Computed values

Calculations on a N-for-S substitution in 2H-MoS2 (2H polytype, at the measured lattice, charge 0, C3v symmetry, atom: the defect's N, with 3 Mo as neighbours) with DFT-r2SCAN yield a largest eigenvalue of the on-site force-constant matrix (all other atoms held fixed) of 16.5 eV/Å², an on-site force constant along the intermediate principal axis (all other atoms fixed) of 15.3 eV/Å² and an on-site IFC (softest axis, other atoms fixed) of 14.9 eV/Å².
Calculations on the Al–H complex (Al_Hf–H_i) in monoclinic HfO2 (P21/c) (charge 0, C1 symmetry, atom: the defect's H, with 1 O and 1 Hf as neighbours) with DFT-r2SCAN yield a largest eigenvalue of the on-site force-constant matrix (all other atoms held fixed) of 45.9 eV/Å², an on-site force constant along the intermediate principal axis (all other atoms fixed) of 3.38 eV/Å², an on-site IFC (softest axis, other atoms fixed) of 1.13 eV/Å² and an EZP(H) − EZP(D) in the harmonic approximation of 88 meV.
Calculations on the Ca–H complex (Ca_Al–H_i) in sapphire (Al2O3) (charge +1, C1 symmetry, atom: the defect's H, with 1 O and 1 Ca as neighbours) with DFT-r2SCAN yield a largest eigenvalue of the on-site force-constant matrix (all other atoms held fixed) of 34.7 eV/Å², an on-site force constant along the intermediate principal axis (all other atoms fixed) of 6.89 eV/Å², an on-site IFC (softest axis, other atoms fixed) of 3.44 eV/Å² and an EZP(H) − EZP(D) in the harmonic approximation of 95 meV.
With DFT-r2SCAN, we obtain for the C–H complex (C_O–H_i) in ordered Hf0.5Zr0.5O2 (Pc) (polar orthorhombic phase, Hf and Zr in alternate (001) planes, charge -1, at a 4-fold site of O, C1 symmetry, atom: the defect's H, with 1 C, 1 Hf and 2 Zr as neighbours) a largest eigenvalue of the on-site force-constant matrix (all other atoms held fixed) of 30.3 eV/Å², an on-site force constant along the intermediate principal axis (all other atoms fixed) of 3.77 eV/Å², an on-site IFC (softest axis, other atoms fixed) of 1.95 eV/Å² and an EZP(H) − EZP(D) in the harmonic approximation of 81 meV.
With DFT-r2SCAN, we obtain for the Ga–C complex (Ga_Si–C_i) in 4H-SiC (4H polytype, charge -1, Cs symmetry, atom: the defect's C, with 1 C, 2 Si and 1 Ga as neighbours) a largest eigenvalue of the on-site force-constant matrix (all other atoms held fixed) of 65.0 eV/Å², an on-site force constant along the intermediate principal axis (all other atoms fixed) of 21.2 eV/Å² and an on-site IFC (softest axis, other atoms fixed) of 12.4 eV/Å².
Calculations on a F-for-O substitution in β-Ga2O3 (charge +1, at a 3-fold site of O, Cs symmetry, atom: the defect's F, with 3 Ga as neighbours) with DFT-r2SCAN yield a largest eigenvalue of the on-site force-constant matrix (all other atoms held fixed) of 11.8 eV/Å², an on-site force constant along the intermediate principal axis (all other atoms fixed) of 4.57 eV/Å² and an on-site IFC (softest axis, other atoms fixed) of 4.00 eV/Å².
Calculations on a B-for-Ge substitution in zinc-blende Si0.5Ge0.5 (F-43m) (an ordered alloy, charge -1, Td symmetry, atom: the defect's B, with 4 Si as neighbours) with DFT-r2SCAN yield a largest eigenvalue of the on-site force-constant matrix (all other atoms held fixed) of 12.0 eV/Å², an on-site force constant along the intermediate principal axis (all other atoms fixed) of 12.0 eV/Å² and an on-site IFC (softest axis, other atoms fixed) of 12.0 eV/Å².
With DFT-r2SCAN, we obtain for C on N's site next to Ge on Si's site in β-Si3N4 (P63/m) (charge -1, C1 symmetry, atom: the defect's C, with 2 Si and 1 Ge as neighbours) a largest eigenvalue of the on-site force-constant matrix (all other atoms held fixed) of 52.7 eV/Å², an on-site force constant along the intermediate principal axis (all other atoms fixed) of 40.9 eV/Å² and an on-site IFC (softest axis, other atoms fixed) of 5.44 eV/Å².